* Gd4BiSbS4 [P4/mmm]: BEEF-vdW electronic density of states near the Fermi level (within about 0.2 eV) 0.615 states/eV per atom, spin polarization near the Fermi level 1.94 %, largest atomic spin magnetic moment 6.737 μ_B
* Si5GeC4 [Imm2], +2% uniaxial strain along [100], other dimensions held: PBEsol electronic density of states near the Fermi level (within about 0.2 eV) 0.096 states/eV per atom, strain energy E<sub>s</sub> 3.224 meV atom⁻¹, tension-positive uniaxial stress 3.639 GPa
* Hf<sub>6</sub>CSb [R-3, no. 148]: optB88-vdW electronic density of states near the Fermi level (within about 0.2 eV) 0.486 states/eV per atom
* Au<sub>2</sub>Cu<sub>3</sub>NiSn<sub>2</sub> [Amm2, no. 38]: MS-PBEl electronic density of states near the Fermi level (within about 0.2 eV) 0.404 states/eV per atom
* CuZnAs [P6<sub>3</sub>mc, no. 186], -1.5% biaxial strain parallel to (11-20): PBEsol electronic density of states near the Fermi level (within about 0.2 eV) 0.085 states/eV per atom, strain energy E<sub>s</sub> 3.182 meV atom⁻¹, mean biaxial stress (tension positive) -2.004 GPa
* Ca<sub>4</sub>CoSe<sub>5</sub> [R-3m, no. 166]: PBEsol electronic density of states near the Fermi level (within about 0.2 eV) 0.341 states/eV per atom, spin polarization near the Fermi level 90.39 %, largest atomic spin magnetic moment 0.891 μ_B
* Mg<sub>4</sub>Au<sub>3</sub>Sn [R-3m, no. 166], with the lattice vectors of Mg<sub>4</sub>Au<sub>3</sub>Ga: HSE06 electronic density of states near the Fermi level (within about 0.2 eV) 0.227 states/eV per atom
* SrAg<sub>4</sub> [I4/mmm, no. 139], (100) biaxial strain, ε<sub>∥</sub> = +1.6%, ε<sub>⊥</sub> = 0: r2SCAN electronic density of states near the Fermi level (within about 0.2 eV) 0.354 states/eV per atom, strain energy E<sub>s</sub> 4.530 meV atom⁻¹, mean biaxial stress (tension positive) 1.928 GPa